Q: What does MACE-MPA-0+D3(BJ) (machine-learned potential) give for GeSi₃O₈ (P321) (ordered, space group P321, 12% unlike pairs)?
A: The relative energy E_rel (reference: P3 ordering) is -2.665 meV per atom.